First-principles data

formula; symmetry; system; functional; result; measured
Y12Ru2Cu3Ag2; Imm2, no. 44; no spin; r²SCAN; "density 5.79 g/cm³; cohesive energy 4.38 eV/atom; states at Fermi level 0.929 per eV per atom"; -
Pb2CuF6; Cmcm, no. 63; -; r²SCAN; "density 7.53 g/cm³; cohesive energy 3.93 eV/atom"; -
CuCl2; Pnnm, no. 58; -; r2SCAN+rVV10; "density 3.54 g/cm³; cohesive energy 3.05 eV/atom"; CuCl2 (C2/m): density 3386 kg/m³ (298 K), cohesive energy 2.85 eV per atom (heats of formation)
BaMn4O8; I4/m, no. 87; -; r²SCAN; "density 5.68 g/cm³; cohesive energy 5.13 eV/atom; states at Fermi level 0.20 per eV per atom"; BaMn4O8 (hollandite): density 4.9 g/cm³
MgSiF6; P2_1/c, no. 14; -; r²SCAN; "density 3.03 g/cm³; energy above competing phases -59 meV/atom; cohesive energy 5.07 eV/atom"; -
Fe2TiAl; Fm-3m, no. 225; -; r²SCAN; "density 6.26 g/cm³; energy above competing phases 40 meV/atom; states at Fermi level 0.57 per eV per atom"; -
RhTe6Cl3; R-3c; -; r2SCAN+rVV10; "density 5.09 g/cm³; energy above competing phases 45 meV/atom; cohesive energy 2.92 eV/atom"; -
Sm2CdGe2; P4/mbm; -; GGA-PBE; "density 7.81 g/cm³; energy above competing phases -39 meV/atom; states at Fermi level 0.36 per eV per atom"; -
Ti3Al; I4/mmm; -; GGA-PBE; "density 4.23 g/cm³; energy above competing phases 28 meV/atom; cohesive energy 5.07 eV/atom; states at Fermi level 1.06 per eV per atom"; Ti3Al (α2 (DO19), P63/mmc): density 4.15 g/cm³
CrMn5C2; Pmn2_1, no. 31; -; GGA-PBE; "density 7.82 g/cm³; energy above competing phases 10 meV/atom; cohesive energy 5.00 eV/atom; states at Fermi level 0.84 per eV per atom"; -
K2LiCrCl6; P-3m1, no. 164; -; r2SCAN+U; "density 2.35 g/cm³; energy above competing phases -9 meV/atom"; -
Mn2Fe5Al; P4/mmm, no. 123; -; r²SCAN; "density 6.90 g/cm³; cohesive energy 4.22 eV/atom; states at Fermi level 0.62 per eV per atom"; -
PrN; P6_3mc, no. 186; -; r²SCAN; density 6.22 g/cm³; PrN (phase not stated): density 7.49 g/cm³ (theoretical density, cubic)
CdAl2SeS3; R-3m; -; GGA-PBE; "density 3.91 g/cm³; energy above competing phases 36 meV/atom; cohesive energy 3.68 eV/atom"; -
Cs2AgLuCl6; Fm-3m, no. 225; -; r²SCAN; "density 4.21 g/cm³; energy above competing phases -17 meV/atom; cohesive energy 3.79 eV/atom"; -
Zr6Fe14Co8Zn; R3m, no. 160; -; r²SCAN; "density 7.77 g/cm³; energy above competing phases 49 meV/atom; cohesive energy 4.97 eV/atom; states at Fermi level 0.75 per eV per atom"; -
SrMn2P2; P-3m1, no. 164; -; r2SCAN+rVV10; "density 4.13 g/cm³; cohesive energy 4.17 eV/atom"; -
K2ScCrF6; Fm-3m, no. 225; -; r2SCAN+U; "density 3.02 g/cm³; energy above competing phases 213 meV/atom; states at Fermi level 0.06 per eV per atom"; -
Na2NiIO6; C2/c; -; r2SCAN+U; "density 4.62 g/cm³; energy above competing phases -36 meV/atom"; -
Cu3AsS4; Pmn21; -; r²SCAN; "density 4.52 g/cm³; energy above competing phases 24 meV/atom; cohesive energy 3.57 eV/atom"; density 4.5 g/cm³ (enargite)
InF3; R-3c, no. 167; -; r2SCAN+rVV10; "density 5.11 g/cm³; energy above competing phases 9 meV/atom; cohesive energy 4.16 eV/atom"; density 4.39 g/cm³ (hexagonal, 298 K), cohesive energy 4.31 eV per atom (heats of formation)
Na2CrS2; Cmc21; -; GGA-PBE; "density 2.49 g/cm³; energy above competing phases 124 meV/atom; cohesive energy 3.30 eV/atom"; -
Cs3LuF6; P2_1/c, no. 14; -; r²SCAN; "density 4.89 g/cm³; energy above competing phases 8 meV/atom; cohesive energy 4.71 eV/atom"; -
BaRu2P2; I4/mmm, no. 139; -; GGA-PBE; "density 6.64 g/cm³; cohesive energy 5.43 eV/atom; states at Fermi level 0.34 per eV per atom"; -